Simulation summary

With PBE+D3(BJ), we obtain for a sheet of CuAlI4 (+0.5% biaxial strain in its plane) an electron affinity of 4.26 eV. Calculations on an isolated sheet of CdGeBr6 with HSE06@PBE yield an electron affinity of 5.16 eV. Calculations on an isolated sheet of stannic oxide (SnO2) (uniaxial strain of +2% in the sheet plane, transverse to the shortest primitive vector, no Poisson relaxation) with rSCAN yield an electron affinity of 5.54 eV. Calculations on an isolated sheet of TlGaSSe with LDA (remark: doubtful) yield an electron affinity of 4.74 eV. Calculations on a sheet of GdLaBr6 (on the lattice of GdYBr6) with HSE yield an electron affinity of 3.20 eV. Calculations on an isolated sheet of SnBiSbTe4 (uniaxial strain of +2% in the sheet plane, transverse to the shortest primitive vector) with LDA yield an electron affinity of 4.76 eV. Calculations on a sheet of HfSeS with HSE06@PBE yield an electron affinity of 4.59 eV. With r²SCAN, we obtain for an isolated sheet of Al2BN3 (+2% in-plane biaxial strain) an electron affinity of 1.91 eV. With LAK, we obtain for an isolated sheet of SbAsN2 (+1.5% in-plane biaxial strain) an electron affinity of 2.79 eV. With HSEsol, we obtain for a sheet of Mo2S3Se (remark: doubtful) an electron affinity of 3.75 eV. Calculations on a sheet of InGaSe2 (+1.6% uniaxial strain along a shortest lattice vector) with GGA-PBEsol (remark: doubtful) yield an electron affinity of 4.29 eV. Calculations on an isolated sheet of Sn2NBr (uniaxial strain of +1.6% in the sheet plane, transverse to the shortest primitive vector, no Poisson relaxation) with GGA-PBE yield an electron affinity of 4.72 eV. Calculations on an isolated sheet of SbBiSeTe2 with GGA-PBE (remark: doubtful) yield an electron affinity of 4.48 eV. Calculations on an isolated sheet of TiPt2S2Se4 (uniaxial Δa/a0 = +2% at fixed transverse dimensions, with a the shortest lattice vector) with SCAN (remark: doubtful) yield an electron affinity of 4.93 eV. With GGA-PBEsol, we obtain for an isolated sheet of BiScSeTe2 (uniaxial Δa/a0 = +4.8% at fixed transverse dimensions, with a the shortest lattice vector) an electron affinity of 4.86 eV. With r²SCAN, we obtain for an isolated sheet of ZrSeTe an electron affinity of 4.86 eV. With HSE, we obtain for a sheet of MoS2 an electron affinity of 4.19 eV. With GGA-PBEsol, we obtain for an isolated sheet of NbMo2ReS8 (+2% in-plane biaxial strain) an electron affinity of 4.69 eV. With HSE06@PBE, we obtain for an isolated sheet of MoSeTe (+1.5% uniaxial strain along the shortest lattice vector) (remark: doubtful) an electron affinity of 3.15 eV. With HSE06@PBE, we obtain for an isolated sheet of InGa5Te5Se (+2.25% in-plane biaxial strain) (remark: doubtful) an electron affinity of 3.98 eV. Calculations on a sheet of MgI2 with r²SCAN yield an electron affinity of 2.47 eV. With r²SCAN, we obtain for an isolated sheet of SnPbSSe (remark: doubtful) an electron affinity of 2.43 eV. Calculations on an isolated sheet of diarsenic trisulfide (As2S3) (at the lattice parameters of As2Se3) with r²SCAN yield an electron affinity of 5.01 eV. With PBE+D2, we obtain for an isolated sheet of indium(II) sulfide (InS) (uniaxial strain of -0.8% in the sheet plane, transverse to the shortest primitive vector) an electron affinity of 4.63 eV.